We ran DFT-r2SCAN on TaNi6Ga (P4/mmm) and found that its unit-cell parameter a is 3.602 Å, its unit-cell parameter c is 7.106 Å, its ρ is 10.86 g cm⁻³, its mean nearest-neighbour (NN) spacing is 2.520 Å and its mean Ta–neighbor distance (12 nearest neighbors) is 2.548 Å.
When an Al substitutional on Ge in SrAgCuGe2 (I-4m2, no. 119) (10% Al) is calculated with DFT-r2SCAN, the D(E) averaged from about 0.4 eV below to about 0.4 eV above EF is 0.327 states/eV per atom.